{"formula": "ordered Mg0.75Zn0.25O", "sg": "Cmmm", "case": "-3% (001) biaxial strain", "xc": "PBEsol", "lowest optical phonon at the zone centre (negative if imaginary) [cm⁻¹]": 166.6}
{"formula": "Li-Au-Ga compound Li2AuGa", "sg": "F-43m", "case": "at a pressure of 5 GPa", "xc": "PBE", "lowest optical phonon at the zone centre (negative if imaginary) [cm⁻¹]": 148.2}
{"formula": "wurtzite AlAs", "xc": "PBEsol", "lowest optical phonon at the zone centre (negative if imaginary) [cm⁻¹]": 67.06}
{"formula": "Zr2NO", "sg": "R-3m", "xc": "SevenNet-0 (machine-learned potential)", "lowest optical phonon at the zone centre (negative if imaginary) [cm⁻¹]": 128.1}
{"formula": "Al6Te2Se3S", "sg": "Cm", "xc": "PET-OMAD-S+D3(BJ) (machine-learned potential)", "lowest optical phonon at the zone centre (negative if imaginary) [cm⁻¹]": 44.55}
{"formula": "Pt-Au compound PtAu", "sg": "P4/mmm", "case": "+1% biaxial (110) strain at constant perpendicular cell length", "xc": "EAM (force field)", "lowest optical phonon at the zone centre (negative if imaginary) [cm⁻¹]": 92.09}
{"formula": "BaSrTi2O6 (barium strontium titanium oxide)", "sg": "R3m", "case": "-2% (0001) biaxial strain", "xc": "PBEsol", "lowest optical phonon at the zone centre (negative if imaginary) [cm⁻¹]": 77.70, "mean electronic relative permittivity": 6.380, "long-wavelength refractive index (mean over directions)": 2.526, "experimental value": "Ba0.5Sr0.5TiO3 (alloy, Pm-3m): electronic permittivity = 5.48 (298 K, square of refractive index, film deposited at 50% OMR, refractive index squared), refractive index = 2.45 (film, at 470 nm, 298 K)"}
{"formula": "Ti-Co-Cu compound Ti2CoCu", "sg": "P4/mmm", "xc": "PBEsol", "lowest optical phonon at the zone centre (negative if imaginary) [cm⁻¹]": -60.63}
{"formula": "ScGaAl2N4 (scandium gallium aluminum nitride)", "sg": "Pm", "case": "+4.5% (010) biaxial strain", "xc": "r²SCAN", "lowest optical phonon at the zone centre (negative if imaginary) [cm⁻¹]": 147.6, "mean electronic relative permittivity": 5.275, "long-wavelength refractive index (mean over directions)": 2.297}
{"formula": "PbSnPF", "sg": "Amm2", "xc": "PET-MAD-S 1.6 (machine-learned potential)", "remark": "doubtful: it relaxed to a cell whose proportions differ from the given one's by over 8%", "lowest optical phonon at the zone centre (negative if imaginary) [cm⁻¹]": -145.9}
{"formula": "wurtzite CdSe", "sg": "P63mc", "case": "-1.6% biaxial strain in the (0001) plane", "xc": "bond-order (force field)", "lowest optical phonon at the zone centre (negative if imaginary) [cm⁻¹]": 55.24}
{"formula": "Pb9Si7 (lead silicide)", "sg": "Cm", "xc": "PET-MAD-S 1.6 (machine-learned potential)", "lowest optical phonon at the zone centre (negative if imaginary) [cm⁻¹]": 26.16}
{"formula": "half-Heusler YPtBi", "case": "-4.5% (111) biaxial strain", "xc": "PBEsol", "lowest optical phonon at the zone centre (negative if imaginary) [cm⁻¹]": 113.2}
{"formula": "pyrite-type MgTe2", "case": "+1.5% biaxial (111) strain at constant perpendicular cell length", "xc": "PBE", "lowest optical phonon at the zone centre (negative if imaginary) [cm⁻¹]": 55.13}
{"formula": "LaAu", "sg": "Cmcm", "case": "at 1 GPa", "xc": "SevenNet-l3i5 (machine-learned potential)", "lowest optical phonon at the zone centre (negative if imaginary) [cm⁻¹]": 41.90}
{"formula": "IrNiSi4", "sg": "R-3m", "xc": "PET-OMat-S (machine-learned potential)", "lowest optical phonon at the zone centre (negative if imaginary) [cm⁻¹]": 86.07}